DFT results

compound & symmetry & case & method & remark & result \\
\hline
Sr$_{3}$MoO$_{6}$ & P2$_{1}$/c & +2% biaxial strain in (100), no Poisson relaxation & DFT-PBEsol & - & E(ε) − E(0) 8.117 meV per atom; average of the two in-plane principal stresses (tension taken as positive) 4.554 GPa \\
Ni$_{3}$Al$_{5}$ & C2/m & (001) biaxial strain, ε = +3% & PET-OMat-S (machine-learned potential) & - & E(ε) − E(0) 9.428 meV per atom; average of the two in-plane principal stresses (tension taken as positive) 3.630 GPa \\
MnCo$_{7}$ & Fm-3m & (001) biaxial strain, ε = +1% & SevenNet-l3i5 (machine-learned potential) & - & E(ε) − E(0) 0.964 meV per atom; average of the two in-plane principal stresses (tension taken as positive) 1.427 GPa \\
germanium(IV) sulfide & I-42d & +2% biaxial strain in (100), no Poisson relaxation & DFT (r2SCAN) & - & E(ε) − E(0) 4.001 meV per atom; average of the two in-plane principal stresses (tension taken as positive) 1.258 GPa \\
ScGe$_{2}$SbTe$_{5}$ & P3m1 & +2% biaxial strain in (0001), no Poisson relaxation & rev-vdW-DF2 & - & E(ε) − E(0) 6.918 meV per atom; average of the two in-plane principal stresses (tension taken as positive) 1.859 GPa \\
CuLa3Se7Sn & P63 & (0001) in-plane biaxial strain of +2% & DFT-PBEsol & - & E(ε) − E(0) 5.497 meV per atom; average of the two in-plane principal stresses (tension taken as positive) 1.750 GPa \\
Nb3MoRu2 & P4/mmm & +1% biaxial strain in the (001) plane & MACE-MPA-0 (machine-learned potential) & - & E(ε) − E(0) 3.765 meV per atom; average of the two in-plane principal stresses (tension taken as positive) 3.722 GPa \\
titanium trisulphide & P2$_{1}$/m & strained +1.8% in shear between [100] and [010] & DFT (LDA) & - & E(ε) − E(0) 0.473 meV per atom; σ$_{shear}$ 0.501 GPa \\
calcium nickel nitride & P4/mmm & uniaxial [001] strain of -1.6% & MACE-MPA-0 (machine-learned potential) & - & E(ε) − E(0) 5.867 meV per atom; applied uniaxial stress (σ > 0 for tension) -8.126 GPa \\
zinc-blende beryllium selenide & F-43m & (111) biaxial strain, ε = -2% & PET-OMat-S+D3(BJ) (machine-learned potential) & - & E(ε) − E(0) 8.498 meV per atom; average of the two in-plane principal stresses (tension taken as positive) -4.226 GPa \\
H$_{5}$NCl$_{2}$ & Imm2 & strained +5.4% in shear between [010] and [001] & r2SCAN+D3(BJ) & - & E(ε) − E(0) 0.387 meV per atom; σ$_{shear}$ 0.166 GPa \\
TaP & I41md & +0.8% uniaxial strain along [110] & OFR2 & - & E(ε) − E(0) 1.112 meV per atom; applied uniaxial stress (σ > 0 for tension) 3.095 GPa \\
NiPt$_{3}$Si$_{8}$ & Pm-3m & (110) biaxial strain, ε = +2.4% & DFT-PBEsol & doubtful & E(ε) − E(0) 6.864 meV per atom \\
NpSn$_{3}$ & P4/mmm & (100) biaxial strain, ε = +1% & MACE-MPA-0 (machine-learned potential) & - & E(ε) − E(0) 1.524 meV per atom; average of the two in-plane principal stresses (tension taken as positive) 0.952 GPa \\
Nb$_{3}$TeI$_{7}$ & P3m1 & uniaxial strain ∥ [11-20]: +1.6%, transverse dimensions constant & r2SCAN+D3(BJ) & - & E(ε) − E(0) 1.982 meV per atom; applied uniaxial stress (σ > 0 for tension) 1.312 GPa \\
GeSi5 & P-3m1 & -2% uniaxial strain along [0001] & CHGNet 0.3.0 (machine-learned potential) & - & E(ε) − E(0) 2.049 meV per atom; applied uniaxial stress (σ > 0 for tension) -1.539 GPa \\
wurtzite-stannite CZGSe & - & +1.6% biaxial strain in (100), no Poisson relaxation & PET-OMAD-S (machine-learned potential) & - & E(ε) − E(0) 5.033 meV per atom; average of the two in-plane principal stresses (tension taken as positive) 2.291 GPa \\
Pt$_{5}$Cu$_{7}$ & Cm & (001) biaxial strain, ε = -1.5% & CHGNet 0.3.0 (machine-learned potential) & - & E(ε) − E(0) 2.354 meV per atom; average of the two in-plane principal stresses (tension taken as positive) -1.918 GPa \\
La$_{8}$P$_{4}$Se$_{2}$S & C2/m & uniaxial [010] strain of -1.6% & MACE-MPA-0 (machine-learned potential) & - & E(ε) − E(0) 3.257 meV per atom; applied uniaxial stress (σ > 0 for tension) -2.307 GPa \\
Ru$_{4}$Pd$_{4}$Ni & I4/mmm & uniaxial [001] strain of +2% & MACE-MPA-0 (machine-learned potential) & - & E(ε) − E(0) 3.413 meV per atom; applied uniaxial stress (σ > 0 for tension) 3.860 GPa \\
Cd$_{2}$Zn$_{4}$STe$_{2}$Se$_{3}$ & Cm & (001) biaxial strain, ε = -1% & DFT (r2SCAN) & - & E(ε) − E(0) 1.994 meV per atom; average of the two in-plane principal stresses (tension taken as positive) -1.112 GPa \\
inverse Heusler Fe$_{2}$CoGe & - & uniaxial [001] strain of +2% & DFT (r2SCAN) & doubtful: the reference from which the result counts may be unsound & E(ε) − E(0) 0.350 meV per atom \\
Mo$_{15}$Sn$_{2}$Se$_{19}$ & R-3c & (0001) biaxial strain, ε = -3% & DFT (r2SCAN) & - & E(ε) − E(0) 8.003 meV per atom; average of the two in-plane principal stresses (tension taken as positive) -1.970 GPa \\
FeCo$_{8}$ & I4/mmm & uniaxial strain ∥ [100]: +1.6%, transverse dimensions constant & DFT-PBEsol & doubtful & E(ε) − E(0) 3.057 meV per atom \\